First-principles data

Li2CaGe in Fm-3m, (110) surface, 6.9 Å film by r²SCAN+D3(BJ)-ATM → computed Eg 0.00 eV